Calculated properties

Crystal, Symmetry, System, Method, Remark, Result
PdCo3, I4/mmm, "Cu_Co (site 2 of 2), 16.7% Cu", r²SCAN, -, mean density of states in a window of roughly ±0.4 eV centred on EF 0.737 states/eV per atom; spin polarisation near the Fermi level -67.82 %; net spin magnetic moment per cell 10.34 μ_B; highest spin magnetic moment among all atomic sites 2.128 μ_B
ZnAuPd6, P4/mmm, -, r²SCAN, -, mean density of states in a window of roughly ±0.4 eV centred on EF 0.878 states/eV per atom
CrNbCN, R3m, "(11-20) surface, 9.2 Å film", HSE, doubtful: it includes the strain energy of another functional's geometry, surface formation energy 3.7 J m⁻²
Al3NiMg2, P63/mmc, "neutral V_Al, 36-atom cell, from the pure elements", GGA-PBEsol, -, formation energy 1.0 eV
VSe5, Cmcm, "sheet, 2 layers", HSE06+D3(BJ), -, magnetization M 0.2 Bohr magnetons per atom
stannite Cu2CdSnSe4, I-42m, "Fe substituting for Sn, 1 in 4", PET-OMat-S (machine-learned potential), -, energy of substitution 0.9 eV
(10-10) Al3PdY3Si2 surface, P-62m, 17.8 Å film, DFT-LDA, -, electron work function 3.1 eV
BeCd3S4, I-42m, "(100) surface, 8.4 Å film", HSEsol, -, ionization potential (IP) 6.7 eV
(101) Mo2VB2 surface, P4/mbm, 9.6 Å film, r²SCAN, -, avg. NN distance rNN 2.103 angstrom; z_max − z_min of the slab's atomic positions 8.841 angstrom; closest atom–atom distance 1.771 angstrom
K2Rb4AsP, C2/m, -, SG4, -, atomic volume 39 Å3/atom
Ti3SrBa2O9, Cm, -, HSE, -, theoretical largest energy gap near the Fermi level 3.577 eV; theoretical ε(lowest unoccupied) − ε(highest occupied) 3.577 eV
Ba5CaMg4, P4/mmm, "Ag substituting for Mg (site 2 of 2), 1 in 16", GGA-PBEsol, -, mean density of states in a window of roughly ±0.4 eV centred on EF 1.080 states/eV per atom
NiZrSi2, Cmcm, -, DFT-LDA, -, mean density of states in a window of roughly ±0.4 eV centred on EF 0.251 states/eV per atom
Zr6BI12, R-3, "neutral B_i, 38-atom cell", BEEF-vdW, -, mean density of states in a window of roughly ±0.4 eV centred on EF 0.324 states/eV per atom
Zn2HgSTe2, P3m1, "neutral S_Te (next to 3 Hg and 1 Zn), 24-atom cell, from the pure elements", DFT-LDA, -, formation energy -0.7 eV
TaTi2WMo2, P4/mmm, -, EAM (force field), -, c44 107.7 GPa; mixing enthalpy with respect to P4/mmm TaW3Mo2 and P4/mmm TaTi3Mo2 98.56 meV atom⁻¹; ν (Hill average) 0.317; longitudinal acoustic velocity (polycrystalline average) 5.559 km/s; isotropic aggregate VS 2.876 km/s; θD^el 376.3 K
SbAs, Imm2, -, rev-vdW-DF2, doubtful, mean density of states in a window of roughly ±0.4 eV centred on EF 0.158 states/eV per atom
CeNi2Ge2, I4/mmm, -, OFR2, -, mean density of states in a window of roughly ±0.4 eV centred on EF 1.458 states/eV per atom; spin polarisation near the Fermi level 36.42 %; highest spin magnetic moment among all atomic sites 0.593 μ_B
SnCu3, P63/mmc, "In_Cu, 1 in 18", r²SCAN, -, mean density of states in a window of roughly ±0.4 eV centred on EF 0.234 states/eV per atom
Y2S2Se, Immm, "As_S, 1 in 14", N12, doubtful: it includes the strain energy of another functional's geometry, energy of substitution 3.3 eV
ZrSc3O6, P21/m, -, BEEF-vdW, -, mean density of states in a window of roughly ±0.4 eV centred on EF 0.109 states/eV per atom
MnCr2, -, "film with its surfaces parallel to the (0001) planes, about 12 Å thick ({111} on the underlying cubic axes), with W for the outermost Cr", r²SCAN, doubtful, mean density of states in a window of roughly ±0.2 eV centred on EF 0.581 states/eV per atom; spin polarisation near the Fermi level 58.94 %; highest spin magnetic moment among all atomic sites 3.072 μ_B
Mo2Ta3, I4/mmm, "neutral H_i, 25-atom cell", r2SCAN+SOC, -, mean density of states in a window of roughly ±0.4 eV centred on EF 0.778 states/eV per atom
ZnAu3Y4, P4/mmm, -, BEEF-vdW, -, mean density of states in a window of roughly ±0.4 eV centred on EF 0.789 states/eV per atom
ordered Mg0.2Hg0.8Te, Cm, "Br_Te (site 5 of 5), 1 in 15", MS1, doubtful: it includes the strain energy of another functional's geometry, energy of substitution -0.3 eV
CoMgAs, Pnma, -, PBEsol+DMFT, -, largest persistent d-electron local moment in the paramagnet 0.232 μ_B; highest instantaneous on-site magnetic moment of the d electrons 1.369 μ_B; quasiparticle mass renormalisation 1.415
(11-20) GaHgSbTe surface, R3m, 8.9 Å film, MS0, -, ionization potential (IP) 4.9 eV
(010) BeCs2O2 surface, C2/m, 8.8 Å film, HSEsol, -, ionization potential (IP) 3.8 eV
Cs2Se, -, "film with its surfaces parallel to the (010) planes, about 10 Å thick, with Tl for the outermost Cs", GGA-PBEsol, -, conduction band minimum below the vacuum level 2.4 eV
Ga3Co4Cr, P4/mmm, "neutral Co_Cr, 32-atom cell", PBEsol+DMFT, -, largest persistent d-electron local moment in the paramagnet 2.114 μ_B; highest instantaneous on-site magnetic moment of the d electrons 2.806 μ_B
Nb2ZrBaO8, P-3m1, -, r²SCAN, -, atomic volume 18 Å3/atom
(100) NbZr4N4 surface, I4/m, 14.1 Å film, r²SCAN, -, electron work function 2.5 eV